| crystal | case | functional | remark | Ru-Ru bond length (min) [Å] | d_max(Ru–Ru) [Å] | length of the Ru-Mo bond to the adsorbed species [Å] |
|---|---|---|---|---|---|---|
| uncovered (0001) face of ruthenium | surface Ru atom (bonded to 9 Ru, and to Mo of the adsorbate; 0.1 Å below the adsorbate-free surface's top heavy atom) beside the adsorbed product of the step MoOCl4 → MoOCl3* + Cl*, adsorption density 0.99 nm⁻² | r2SCAN+rVV10 | the product may have lower forms | 2.52 | 2.79 | 2.38 |